Calculated properties

deprotonation of aqueous [Ce(H2O)8]³⁺ to give [Ce(OH)(H2O)7]²⁺ and H⁺
functional: r²SCAN-D4/SMD//B3LYP-D4 with no outer waters and a literature proton hydration energy
remark: the same calculation in ωB97M-V/SMD missed its lab check; the method's mean absolute error on like measurements is 4.0 log units; Ce's f orbital was held fixed, which can move it by several kJ/mol
acid ionization constant (pK_a) at 25 °C: 7.4

CoCl + O⁻ channel of DEA to gaseous CoOCl
functional: B2GP-PLYP-D3(BJ)//ωB97X-D3(BJ)
remark: not checked against measurements; spin-contaminated; an electronic state is unsure
thermochemical reaction threshold ΔE(0 K): 3.45 eV

α-AlF3(01-12) with one added AlF3 unit, reaction AlI2* + F* + SiI4(g) → AlI3* + SiFI3(g) at the added Al atom (originally bonded to 5 F), 1.92 nm² cell
functional: r²SCAN+rVV10
remark: not checked against measurements; a state may be metastable
energy of reaction for ligand uptake: 0.04 eV

Si2H6* → 2 SiH3* on F-precovered Mo(110) (10.7 F/nm²), 1.12 nm² surface supercell
functional: RPBE//rev-vdW-DF2
remark: the layer has a lower arrangement that the search missed; any barrier to entering the layer is left out; only an estimate, as no saddle converged; further bonds break past the saddle
saddle-point energy with respect to the gaseous reactant: 1.09 eV

gallium arsenide (GaAs), N_As-Vac_Ga complex, charge -1, spin 1, about Cs symmetry, nucleus: As with 3 Ga at 2.44 to 2.47 Å, 3.61 Å from the atom with the most spin
functional: PBEsol on HSE06 geometries
remark: the isotropic part lacks core polarization; in a test radical the isotropic part was over 25% off the all-electron value
isotropic hyperfine coupling to arsenic-75: 126 MHz
axial hyperfine interaction parameter b for ⁷⁵As (where A∥ = a + 2b): 19.9 MHz

a-MoO3 surface (4.1 OH nm⁻²) representing the native oxide of molybdenum, reaction OH* + AcOH → OAc* + H2O (AcOH = acetic acid), 1.46 nm² surface unit cell, gas-phase pressure of 10 Pa
functional: transition-state theory on rev-vdW-DF2//r²SCAN+rVV10
remark: this method missed its lab check on sticking probabilities; a lower path may exist; one patch of a glass that a learned potential made
log10(net TOF / s⁻¹) at 150 °C, without competing reactions: 2.6
log10(net TOF / s⁻¹) at 250 °C, without competing reactions: 2.2
log10(net TOF / s⁻¹) at 350 °C, without competing reactions: 1.8
log10(net TOF / s⁻¹) at 450 °C, without competing reactions: 1.4

amorphous In-Ga-Zn-O (In:Ga:Zn = 2:1:2), Zn atom (bonded to 4 O; 3.07 Å from the defect) at an O vacancy holding one H (charge -1; as H on metal; the missing O was bonded to 2 In, 1 Ga and 1 Zn; nearest metals Zn at 1.9 Å, In at 2.0 Å, In at 2.5 Å, Ga at 2.6 Å and Zn at 3.2 Å)
functional: r²SCAN
remark: not checked against measurements; a learned potential made the glass; metals trap two of the electrons, and in HSE06 such forms are almost never as stable as charge +1; without the cell's charged background, about 0.2 eV higher per unit of positive charge; with the core hole its sign may differ
initial-state Zn 1s core-level shift (CLS) from the mean Zn binding energy in the defect-free film: 0.10 eV
initial-state Zn 1s core-level binding energy shift relative to the same atom in the defect-free structure: 0.20 eV

monoclinic (P21/c) HfO2 with Sc on 6.25% of the cation sites and compensating vacancies on 1.56% of the O sites, clamped to the polar phase's (001) plane at -1% biaxial strain, in its own lowest orientation, one quasi-random Hf30Sc2O63 cell
functional: r²SCAN
remark: not checked against measurements
calculated band gap (counting any defect levels): 4.2 eV

silicon (Si), Vac_Si-F_i complex, total spin moment of 0 μB in the +1 charge state and 1 μB in the 0 charge state
functional: DD-r²SCAN
remark: such values missed their lab check
E_rel (q = +1, from the q = 0 geometry): 0.18 eV
dimensionless Huang–Rhys coupling constant S for the defect relaxing in charge state +1 from its charge 0 geometry: 14
1D effective phonon energy ħΩ, charge +1, +1/0 CCD: 12 meV
E_rel (q = 0, from the q = +1 geometry): 0.01 eV
dimensionless Huang–Rhys coupling constant S for the defect relaxing in charge state 0 from its charge +1 geometry: 1.2
1D effective phonon energy ħΩ, charge 0, +1/0 CCD: 11 meV

gaseous TiF3Cl
functional: PBE0-D3(BJ)
d(Ti-F), centre to ligand: 1.737 Å
d(Ti-Cl), centre to ligand: 2.178 Å
IAO atomic charge at the Ti centre: 1.65 e
Bader charge of the central Ti atom: 2.38 e

4-formula-unit SrTiO3 perovskite supercell with 3 Ba substituted for Sr, lowest arrangement found, (001) film at +1% biaxial strain, space group Pmm2
functional: r²SCAN+rVV10
remark: not checked against measurements; for one orientation of the dopants
CN_eff(Sr): 11.6
maximum atomic displacement of Sr relative to its ideal position: 0.15 Å
average distance from Ti to its bonded neighbors: 1.951 Å
shortest Ti–ligand distance: 1.862 Å
CN_eff(Ti): 5.3
maximum atomic displacement of Ti relative to its ideal position: 0.18 Å

amorphous In-Ga-Zn oxide (In:Ga:Zn = 3:2:1), In atom (with a share of the trapped electrons; neighbours O at 2.10, 2.25, 2.33 and 2.40 Å; nearest metal In at 2.82 Å; 2.94 Å from the defect) at interstitial H (charge -1; as a hydroxyl; nearest metals In at 2.6 Å, In at 2.7 Å, In at 2.9 Å, In at 2.9 Å and Ga at 3.2 Å)
functional: HSE06 on r²SCAN geometries
remark: such values missed their lab check, which had only other elements; a learned potential made the glass; it may ionize in a larger cell; metals trap two of the electrons, and in HSE06 such forms are almost never as stable as charge +1
¹¹⁵In nuclear quadrupole coupling constant (C_Q): -309 MHz
EFG asymmetry parameter η: 0.51

a free-standing (100) film of 6 cation layers cut from monoclinic (P21/c) ZrO2, with 1 H2O taken up on each face per 28 Å² cell
functional: r²SCAN+rVV10
remark: not checked against measurements
mean QTAIM charge of the cations in cation plane 1 from the surface (top and bottom averaged): 2.64 e
mean QTAIM charge of the cations in cation plane 2 from the surface (top and bottom averaged): 2.67 e
mean QTAIM charge of the cations in cation plane 3 from the surface (top and bottom averaged): 2.67 e

zinc blende Ge0.5Si0.5, W_Ge, 1×10²⁰ neutral defects per cm³, each with 2 unpaired electrons, host modeled as ordered
functional: PBEsol (partly with r²SCAN force constants) + T-matrix and Boltzmann transport
remark: the same calculation in r2SCAN missed its lab check; leaves out scattering by the defect's spin or reorientation; from a small supercell, whose images affect the defect strongly; the real, disordered material conducts heat much less well
lattice thermal conductivity (LTC) at T = 200 K: 50.8 W/(m·K)
lattice thermal conductivity (LTC) at T = 400 K: 29.9 W/(m·K)
lattice thermal conductivity (LTC) at T = 600 K: 22.2 W/(m·K)

the aqueous cleavage of the Si-F bond of SiH(SiH3)2-F (a cluster model of silicon after a halogen's etch) by acid hydrolysis with H3O⁺, 3 further explicit waters, etchant at 1 mol/L, associative path
functional: r²SCAN-D4/SMD//B3LYP-D4
remark: this method missed its lab check; probably too high, as the hydronium must stay beside the bond
ΔG‡ at 25 °C (maximum rise in G from the reactants or any prior minimum): 84.8 kJ mol⁻¹
log₁₀(k_TST/s⁻¹) per bond (25 °C, [etchant] = 1 M): -2.1

the reaction RhCl* → Rh* + Cl* on Rh(111)
functional: harmonic transition-state theory on rev-vdW-DF2
remark: this method missed its lab check on barriers
log10(kf/s⁻¹) at 200 °C: 10.1
log10(kf/s⁻¹) at 300 °C: 10.5
log10(kf/s⁻¹) at 400 °C: 10.8
lg(k_rev/s⁻¹) at 300 °C, site-normalised, unit coverages: 10.6

amorphous In-Ga-Zn-O (In:Ga:Zn = 2:3:1), Ga atom (neighbours O at 1.92, 1.97, 2.00, 2.00 and 2.05 Å; H at 1.78 Å; nearest metal In at 3.01 Å; 1.78 Å from the defect) at interstitial H (charge -1; as H on metal; nearest metals Ga at 1.8 Å, In at 2.0 Å, Ga at 2.8 Å, Ga at 3.0 Å and Ga at 3.2 Å)
functional: HSE06 on r²SCAN geometries
remark: such values missed their lab check; a learned potential made the glass; usually not the lowest form at this charge
nuclear quadrupole coupling constant C_Q of ⁷¹Ga: -10.2 MHz
EFG asymmetry parameter η: 0.40

gaseous Ir(NH2)2, name: diamidoiridium
functional: ωB97M-V//ωB97X-D3(BJ)
remark: not checked against measurements; a ground state's spin is unsure
IE_ad: 8.03 eV

non-crystalline InGaZnO4, O atom (bonded to 1 In and 3 Zn; 3.88 Å from the defect) at an O vacancy (charge +2; the missing O was bonded to 1 In, 1 Ga and 1 Zn; nearest metals In at 2.2 Å, Ga at 2.4 Å, Zn at 2.7 Å, Zn at 2.8 Å and In at 3.2 Å)
functional: LAK on r²SCAN geometries
remark: such values missed their lab check; a learned potential made the glass
¹⁷O quadrupole coupling C_Q (eQV_zz/h): -1.16 MHz

zinc blende Al0.67Sc0.33N doped with 12.5% Y on the cation sites, relaxed lattice parameters and positions (zero stress), one Al26Sc16Y6N48 SQS, no configurational averaging
functional: HSE06 on r²SCAN+rVV10 geometries
remark: not checked against measurements
VBO vs. wurtzite phase, anion-site alignment: -0.04 eV
conduction band minimum relative to that of the wurtzite phase, anion-aligned: -0.67 eV

β-Si3N4 (P63/m), P on Si's site next to interstitial H, charge +1, spin 1/2, about C1 symmetry, nucleus: N with 3 Si at 1.73 to 1.75 Å, 2.41 Å from the atom with the most spin
functional: r²SCAN on HSE06 geometries
remark: this charge is never the stable one
¹⁴N quadrupole coupling constant e²qQ/h: -2.28 MHz
∫(ρ↑ − ρ↓) dV over the atom's Voronoi cell: 0.051 electrons

indium phosphide (InP), Vac_In, total spin moment of 2 μB in the -1 charge state and 1 μB in the -2 charge state
functional: HISS
remark: the same atoms are lower as another defect; the spin is unsure; the carrier changes its orbital on the way; from an extrapolated curve; such barriers missed their lab check, and real ones can be far lower
classical thermal barrier for electron capture from the 1D configuration-coordinate model, starting charge state -1: 0.04 eV
classical hole capture barrier at charge -2 from the configuration coordinate diagram: 0.24 eV

ruthenium (Ru) (No. 194), freestanding (0001) thin film (t = 1.71 nm), slab of 8 atomic layers, ordered N adlayer (7.9 atoms/nm²) on the top surface, 300 K, transport along [1-100]
functional: RPBE on rescaled r²SCAN geometries
remark: not checked against measurements
ballistic conductance per unit width at E − EF = -0.2 eV: 27.8 G₀/nm
ballistic conductance per unit width at E − EF = -0.1 eV: 28.3 G₀/nm
ballistic conductance per unit width at E − EF = +0.1 eV: 29.2 G₀/nm
ballistic conductance per unit width at E − EF = +0.2 eV: 30.6 G₀/nm

LaF3 (0001) surface, ligand transfer F* + SiCl4 → Cl* + SiFCl3, which hands Cl to a top La atom (originally bonded to 9 F; already with 2 Cl in place of as many F), surface unit cell of 1.33 nm²
functional: transition-state theory on r²SCAN+rVV10
remark: this method missed its lab check on barriers; a higher saddle may lie on the way; other bonds change too
log10(rate/s⁻¹) per free site, from the gas at 1 Torr and 150 °C: 0.2
log10(rate/s⁻¹) per free site, from the gas at 1 Torr and 250 °C: 0.3
log10(rate/s⁻¹) per free site, from the gas at 1 Torr and 350 °C: 0.5
log10 of the rate coefficient in s⁻¹ for crossing the activation barrier from the adsorbed state, 150 °C: 4.4
log10 of the rate coefficient in s⁻¹ for crossing the activation barrier from the adsorbed state, 250 °C: 5.8
log10 of the rate coefficient in s⁻¹ for crossing the activation barrier from the adsorbed state, 350 °C: 6.8

amorphous AlOF, reaction Al* + 3 F* + 3 SiI4(g) → Al vacancy + AlI3(g) + 3 SiFI3(g) at a top Al atom (originally bonded to 4 F and 2 O), in a rebuilt form of the surface, 1.39 nm² cell
functional: HSE06-D3(BJ)//r²SCAN+rVV10
remark: r2SCAN+rVV10 missed its lab check on which materials etch; one site of one small amorphous model
energy of the overall reaction per atom removed: 4.71 eV

asymmetric grain boundary in MnP-type NiSi with boundary planes (0 1 -3) and (0 2 -1) and a misorientation angle of 44°
functional: PBEsol
remark: not checked against measurements
grain boundary formation energy: 0.95 J m⁻²

the aqueous cleavage of the Si-O bond of Si(CH2SiH3)(OH)2-OSiH3 (a cluster model of a low-k film or a silane's monolayer) by water, 3 further explicit waters, in pure water, associative path
functional: ωB97M-V/C-PCM//B3LYP-D4
remark: this method missed its lab check; in ωB97M-V/SMD it lies below a neighboring minimum, so is no barrier from that side
Gibbs free energy of the first transition state (Si-O bond formation and 2 H transfers) relative to the separated reactants at 25 °C: 106.1 kJ mol⁻¹
free energy of the second transition state (Si–O bond breaking and hydrogen transfer) with respect to the isolated reactants at 25 °C: 103.6 kJ mol⁻¹

cobalt aluminide (CoAl) (No. 221), randomly distributed substitutional Al on Co sites, 2.8 defects per 100 lattice sites, i.e. 6% of the Co sublattice
functional: PBEsol
rms displacement u_rms of atoms from their lattice sites: 0.06 Å
largest principal strain against the perfect crystal at equal volume (in any cell, uncertain by up to 2 points): 0.1 %

anatase TiO2 with 6 Hf for Ti in 8 formula units, one quasi-random cell, stress-free, space group C2/m
functional: r²SCAN+rVV10
remark: not checked against measurements
min(a, b, c): 3.932 Å
second-longest unit-cell edge: 3.934 Å
longest cell parameter: 10.282 Å
volume per formula unit: 39.76 Å³
greatest distance of any atom from its ideal site: 0.17 Å

transition state of the gas-phase abstraction Ir(MeCp)(cod) + CH3 → Ir(cyclo[C(CH2)CHCHCHCH])(cod) + CH4, doublet path; cod: 1,5-cyclooctadiene
functional: ωB97X-D3(BJ)
magnitude of the imaginary vibrational frequency: 1812 1/cm
Σq_Hirshfeld (atoms of reactant 1): 0.01 e
net spin population on the first reactant fragment: 0.48

the gas-phase dissociation SbCl2(NMe2) → SbCl2 + NMe2
functional: ωB97M-V//ωB97X-D3(BJ)
remark: not checked against measurements
bond dissociation energy (BDE) at 0 K: 2.37 eV

Rh3Tl2S2 (R-3m)
functional: r²SCAN
lattice parameter a (hexagonal setting): 5.690 Å
c-axis length of the hexagonal unit cell: 14.084 Å